Simulation summary

## ordered Cs0.5Rb0.5I0.75Br0.25 (Cm)
HSE results
remark: doubtful: it includes the strain energy of another functional's geometry
excess enthalpy over a mechanical mixture of P-6m2 CsRbBr2 and P-6m2 CsRbI2: 5.607 meV/atom

## ordered Zr0.5Ti0.5TaB2 (Pmm2)
HSE results
remark: doubtful: it includes the strain energy of another functional's geometry
formation energy: -0.89 eV/atom

## S2SeTe3Zn6 (P1)
GGA-PBEsol results
remark: without LO-TO splitting
highest-frequency Γ mode without LO–TO splitting: 304 cm-1

## Al2GaZr (I4/mmm), at 10 GPa
SCAN results
density of states within about 0.2 eV of the Fermi energy: 0.284 states/eV per atom
average band velocity magnitude at EF: 7.151 10⁵ m/s

## ordered Mg0.75Hg0.25Se (P-43m), +2.4% biaxial strain in the (111) plane
r²SCAN results
lattice parameter along the a axis: 6.058 Å
crystallographic density Dx: 4.408 g/cm^3
mean NN distance: 2.594 Å
shortest Se–neighbor distance in the first coordination shell: 2.576 Å
d_max from Se to its first coordination shell: 2.710 Å
strain along the (111) plane normal: -1.919 %

## Ba2C2Te (C2/m)
HSE results
average volume per atom: 31.3 Å^3/atom

## O8TiZn6 (Fm-3m)
MS0 results
hole conductivity effective mass (directional harmonic mean): 0.868 m0

## ScAl2N3 (Imm2)
GGA-PBEsol results
remark: without LO-TO splitting
highest-frequency Γ mode without LO–TO splitting: 673 cm-1

## AsNO (P32)
PBEsol+D3 results
theoretical Eg: 2.33 eV

## HfSe2TaTe2 (P2/m)
rev-vdW-DF2 results
formation energy: -0.81 eV/atom

## CoCu8 (I4/mmm)
r²SCAN+rVV10 results
density of states within about 0.2 eV of the Fermi energy: 0.325 states/eV per atom
spin polarization near the Fermi level: -9.95 %
maximum site-projected spin moment: 1.837 Bohr magnetons

## CCa6Mg2 (Fm-3m)
SOGGA results
formation energy: 0.03 eV/atom